Task: estimate the GGA-PBE result for a tin dopant on a nitrogen site (Sn_N) in In4AsN3 [P-43m] (substitution level 1/12).
Answer: substitution energy 0.50 eV

Task: estimate the GGA-PBE result for the (111) facet of Al3Ag [Pm-3m] (film 18.8 angstroms in thickness) (remark: doubtful).
Answer: DOS near E_F (about ±0.2 eV) 0.408 states/eV per atom

Task: estimate the SevenNet-0 (machine-learned potential) result for Ni12AlGeSi2 [I4/mmm].
Answer: Hill shear modulus 52.52 GPa, E_VRH 143.7 GPa, highest Γ-point phonon frequency of the simulation cell 300.2 cm-1, ΔH_mix relative to Ni6GeSi (P4/mmm) and Ni6AlSi (P4/mmm) -3.723 meV atom⁻¹, VRH Poisson's ratio 0.368 and longitudinal acoustic velocity (polycrystalline average) 5.557 km/s

Task: estimate the SevenNet-l3i5 (machine-learned potential) result for SnGeSi2O8 [C2].
Answer: heat of formation -2.11 eV per atom

Task: estimate the r²SCAN result for a neutral molybdenum vacancy (V_Mo) (site 5 of 5) in WMo7N8 [Cm] (32 atoms per supercell).
Answer: mean outward NN displacement Δr around the defect 0.000 Å and maximum host-atom displacement 0.136 Å

Q: What does WC give for the (11-20) surface of Cd2SeTe [P3m1] (9.1 Å film)?
A: The calculated bandgap is 1.45 eV.

Task: estimate the HSE06@PBE result for the (110) facet of zinc-blende silicon carbide (6.2 Å slab, dangling bonds saturated with H).
Answer: ionisation energy 5.77 eV

Q: What does MACE-MPA-0 (machine-learned potential) give for TaWN2 [P3m1]?
A: The volume per atom is 12.2 Å³ per atom.

Task: estimate the rigid-ion Morse (force field) result for Ba4TiSn3O12 [Im-3m].
Answer: incompressibility 156 GPa

Task: estimate the LAK result for a sheet of In2Sb2Te3Se3 (remark: doubtful).
Answer: ionisation energy 5.23 eV

Q: What does GGA-PBE give for the (100) facet of Pd2GeSi [Pmn21] (film 7.0 angstroms in thickness)?
A: The work function Φ is 4.38 eV.

Q: What does HSE06 give for a (001) thin film of TaAl12 (thickness of about 8 Å, with substitution of the outermost Al by In)?
A: The calculated bandgap is 0.00 eV.

Q: What does r²SCAN give for the (10-11) facet of ilmenite cadmium titanium oxide [R-3] (film 13.0 angstroms in thickness)?
A: The electron affinity (EA) is 3.24 eV.

Task: estimate the GGA-PBE result for a tin dopant on an antimony site (Sn_Sb) in a sheet of BiSbSeTe2 (substitution level 1/4) (remark: doubtful: the moment doesn't fit the electron count, so bands are partly filled on this k-mesh).
Answer: net spin magnetization integrated over the cell 0.707 μ_B and largest local magnetic moment (spin contribution) 0.111 μ_B

Task: estimate the PET-OMat-S (machine-learned potential) result for the (100) surface of Al2GaPAs2 [Imm2] (5.9 Å film).
Answer: surface energy per unit area 0.74 J/m^2

Q: What does GGA-PBEsol give for the (001) facet of MoOSe [P213] (film 5.6 angstroms in thickness) (remark: doubtful: the cells may differ in a second way, such as a distortion that only some of them made, so their differences needn't come from the stated change)?
A: The DOS near E_F (about ±0.2 eV) is 0.519 states/eV per atom.

Q: What does GGA-PBEsol give for the (111) facet of vacancy-ordered double perovskite cesium tin(IV) bromide (film 6.2 angstroms in thickness)?
A: The electron affinity (EA) is 4.52 eV.

Task: estimate the LDA result for a neutral tin vacancy (V_Sn) (site 4 of 4) in SiSn [P1] (silicon-rich, 32 atoms/cell).
Answer: energy of formation 1.25 eV

Q: What does r²SCAN give for GeSiC2 [P3m1] (-1% biaxial strain in the (0001) plane)?
A: The calculated widest DOS gap near the Fermi level E_F is 1.977 eV and the calculated HOMO-LUMO gap is 1.977 eV.

Task: estimate the r²SCAN result for an arsenic dopant on a sulfur site (As_S) (site 1 of 6) in HgZnS2 [P3m1] (substitution level 1/18).
Answer: lattice parameter a 3.968 Å, lattice parameter c 20.01 Å, average bond length at the dopant site (4 nearest neighbors) 2.492 Å and relative variation of the volume per atom 0.563 %

Task: estimate the r²SCAN result for Pb substituting for Ag in SrAgAs [P63/mmc] (1 in 8).
Answer: substitution energy 1.64 eV

Task: estimate the r²SCAN result for a neutral arsenic vacancy (V_As) (site 4 of 6) in GaAl5As6 [Cm] (vs. pure elements, 36 atoms/cell) (remark: doubtful).
Answer: energy of formation 4.02 eV

Task: estimate the revTPSS result for LaZn3Pb2 [P6/mmm].
Answer: calculated bandgap 0.00 eV

Q: What does HSE06 give for a 2D sheet of SiP (silicon phosphide)?
A: The ionisation energy is 6.28 eV.

Task: estimate the Stillinger-Weber (force field) result for Cd4HgS5 [I-4m2].
Answer: elastic stiffness c44 42.44 GPa, VRH Poisson's ratio 0.249, longitudinal acoustic velocity (polycrystalline average) 4.566 km/s, v_t (polycrystal) 2.640 km/s and Debye temperature derived from elastic moduli 298.9 K

Q: What does GGA-PBE give for neutral indium on the antimony site (In_Sb) in InAlSbBi [R3m] (vs. pure elements, 28 atoms/cell)?
A: The energy of formation is 1.54 eV.

Q: What does HSEsol give for the (10-10) facet of MgZnSe2 [R-3m] (film 4.4 angstroms in thickness)?
A: The ionisation energy is 5.02 eV.

Task: estimate the SevenNet-0 (machine-learned potential) result for InAlO3 [R3c].
Answer: heat of formation -2.25 eV per atom

Task: estimate the RPBE result for neutral indium on the gallium site (In_Ga) (site 2 of 3) in InGa3O6 [Cm] (vs. pure elements, 30 atoms/cell) (remark: doubtful: it includes the strain energy of another functional's geometry).
Answer: energy of formation 1.85 eV

Task: estimate the GGA-PBEsol result for a (001) thin film of MgHg2 (≈14-Å-thick layer with the outermost Hg substituted by Cd, indices in the ordered crystal's lattice basis).
Answer: mean nearest-neighbor separation 2.955 Å, distance between the outermost atomic planes 11.74 Å and distance from a substituted site to the nearest host atom in the film 2.995 Å

Task: estimate the GGA-PBEsol result for the (100) surface of TiPtSiGe [Pmn21] (3.6 Å film).
Answer: electron affinity (EA) 4.10 eV

Task: estimate the PBEsol+D3 result for Si6CN7 [Pm] (small pair separation) (remark: doubtful: it includes the strain energy of another functional's geometry).
Answer: E_int of the pair (< 0 for attraction) 0.049 eV